First-principles data

[DFT (r2SCAN)] Sc2TiRh3 [Cmmm]: interband contribution to ε2 at 3 eV = 13, interband contribution to ε2 at 5 eV = 13
[r2SCAN+rVV10] AgPdTe4 [P2/m]: worst-axis ρ0λ = 25.3 ×10⁻¹⁶ Ω m²